Simulation summary

compound & system & functional & remark & desorption energy of the gas-phase product [eV] \\
\hline
SiO$_{2}$(0001) (α-quartz, 9.7 geminal SiOH/nm²) & etch step (*O)SiF3 + FNO(g) → *ONO + SiF4(g) (FNO breaking the last Si-O back bond; once the site has reacted with 1 HF), 1.44 nm² cell & HSE06-D3(BJ)//r²SCAN+rVV10 with a ωB97M-V cluster correction & not checked against measurements; a better way to the gas may need less & 0.42 \\